MgSc3Fe8 [No. 160], neutral Mg antisite on the Sc site (next to 12 Fe, 1 Mg and 3 Sc), vs. pure elements, 36 atoms/cell by N12 (remark: doubtful: it includes the strain energy of another functional's geometry) → defect formation enthalpy ΔHf 1.05 eV
Zr2MoSi2 [P4/mbm], neutral Si vacancy, 30-atom cell, from the pure elements by HSE06 (remark: doubtful: it includes the strain energy of another functional's geometry) → defect formation enthalpy ΔHf 3.93 eV
Zr2Ta2MoC5 [No. 12], neutral native C interstitial, vs. pure elements, 30 atoms/cell by SevenNet-0 (machine-learned potential) → defect formation enthalpy ΔHf 2.76 eV
Sc2Mn3Al [No. 166], neutral Al-site vacancy, vs. pure elements, 24 atoms/cell by r2SCAN → defect formation enthalpy ΔHf 3.00 eV
CaF2 [P-62m], neutral F vacancy (4-fold site), 54-atom cell, Ca-rich by HSE06 → defect formation enthalpy ΔHf 0.86 eV
Hf5Co2Sb [No. 69], neutral Sb-site vacancy, vs. pure elements, 32 atoms/cell by MACE-MPA-0 (machine-learned potential) → defect formation enthalpy ΔHf 3.39 eV
WC-type ZrSe, neutral H interstitial, in the selenium-rich limit, using a cell of 54 atoms by BEEF-vdW (remark: doubtful: it includes the strain energy of another functional's geometry) → defect formation enthalpy ΔHf -0.10 eV
GaAl5PAs5 [No. 25], neutral As-site vacancy (site 3 of 5), vs. pure elements, 24 atoms/cell by r2SCAN → defect formation enthalpy ΔHf 4.30 eV
NiNb2S6 [No. 12], neutral native Ni interstitial, vs. pure elements, 27 atoms/cell by rVV10 → defect formation enthalpy ΔHf -0.01 eV
FrTl3I4 [Cmmm], neutral Tl vacancy (site 2 of 2), 32-atom cell, from the pure elements by HSE06 (remark: doubtful: it includes the strain energy of another functional's geometry) → defect formation enthalpy ΔHf 2.28 eV
Pt2S2SeTe [P3m1], neutral S vacancy (site 4 of 4), 36-atom cell, from the pure elements by r2SCAN+D3(BJ) → defect formation enthalpy ΔHf 1.51 eV
Ni4Ag3In3 [No. 164], neutral Ag-site vacancy (11-fold site), vs. pure elements, 30 atoms/cell by r2SCAN+rVV10 → defect formation enthalpy ΔHf 1.17 eV
zeta-V2O5 [C2/m], neutral H interstitial, 42-atom cell, O-rich by r2SCAN+D3(BJ)-ATM → defect formation enthalpy ΔHf -0.81 eV
LaTa2Ru3 [P4/mmm], neutral Ru-on-Ta antisite, 24-atom cell, from the pure elements by HSE06 (remark: doubtful: it includes the strain energy of another functional's geometry) → defect formation enthalpy ΔHf 2.72 eV
Sb3O4Cl [No. 13], neutral Cl-site vacancy, vs. pure elements, 32 atoms/cell by LDA (remark: doubtful: it includes the strain energy of another functional's geometry) → defect formation enthalpy ΔHf 3.59 eV
NaMgIrH6 [No. 216], neutral H-site vacancy, vs. pure elements, 36 atoms/cell by r2SCAN → defect formation enthalpy ΔHf 1.52 eV
Rb2PdAgF6 [No. 139], neutral native Ag interstitial, vs. pure elements, 30 atoms/cell by SG4 (remark: doubtful: it includes the strain energy of another functional's geometry) → defect formation enthalpy ΔHf 2.45 eV
Ta2NbSi3C6 [No. 156], neutral Nb antisite on the Si site (site 1 of 3), vs. pure elements, 36 atoms/cell by PET-OMat-S (machine-learned potential) → defect formation enthalpy ΔHf 1.00 eV
Ca5InGa2 [No. 69], neutral In antisite on the Ca site (14-fold site), vs. pure elements, 32 atoms/cell by BEEF-vdW (remark: doubtful: it includes the strain energy of another functional's geometry) → defect formation enthalpy ΔHf -0.17 eV
ScPt5P [No. 123], neutral Pt antisite on the Sc site, vs. pure elements, 28 atoms/cell by LDA (remark: doubtful: it includes the strain energy of another functional's geometry) → defect formation enthalpy ΔHf 5.39 eV
Y2Pd6P3 [No. 157], neutral P antisite on the Pd site (10-fold site), vs. pure elements, 33 atoms/cell by PBEsol → defect formation enthalpy ΔHf 0.41 eV
BeO [No. 223], neutral O-site vacancy, in the oxygen-rich limit, using a cell of 48 atoms by r2SCAN → defect formation enthalpy ΔHf 7.40 eV
Zr2AgZn6 [No. 191], neutral Zr antisite on the Zn site, vs. pure elements, 27 atoms/cell by optB88-vdW (remark: doubtful: it includes the strain energy of another functional's geometry) → defect formation enthalpy ΔHf 1.12 eV
NaBaTa2O6 [No. 65], neutral Na antisite on the Ta site, vs. pure elements, 30 atoms/cell by r2SCAN+D3(BJ) (remark: doubtful: it includes the strain energy of another functional's geometry) → defect formation enthalpy ΔHf 4.08 eV
MgCdZn5O7 [No. 160], neutral O-site vacancy (site 2 of 7), vs. pure elements, 42 atoms/cell by r2SCAN → defect formation enthalpy ΔHf 4.19 eV
Hf2Pd [No. 227], neutral N interstitial, in the hafnium-rich limit, using a cell of 24 atoms by HSE06 (remark: doubtful: it includes the strain energy of another functional's geometry) → defect formation enthalpy ΔHf -4.28 eV
Zr5Pb3Te [No. 193], neutral Zr-site vacancy (8-fold site), vs. pure elements, 36 atoms/cell by rev-vdW-DF2 (remark: doubtful: it includes the strain energy of another functional's geometry) → defect formation enthalpy ΔHf 2.24 eV
ScRuFe2C [No. 123], neutral Ru antisite on the Fe site, vs. pure elements, 30 atoms/cell by PBEsol (remark: doubtful) → defect formation enthalpy ΔHf 0.05 eV
MgPb2S2Se [No. 156], neutral S-site vacancy (next to 3 Mg and 3 Pb), vs. pure elements, 24 atoms/cell by r2SCAN+rVV10 → defect formation enthalpy ΔHf 3.17 eV
Sc2CuGa2 [No. 12], neutral Cu antisite on the Sc site (10-fold site), vs. pure elements, 30 atoms/cell by r2SCAN → defect formation enthalpy ΔHf 1.97 eV
Sn3Ge7Si2 [No. 156], neutral Ge antisite on the Sn site (next to 1 Si and 3 Sn), vs. pure elements, 36 atoms/cell by r2SCAN → defect formation enthalpy ΔHf -0.45 eV
La2PdSi3 [No. 191], neutral Pd antisite on the La site (next to 12 Si), vs. pure elements, 24 atoms/cell by r2SCAN+SOC → defect formation enthalpy ΔHf 3.62 eV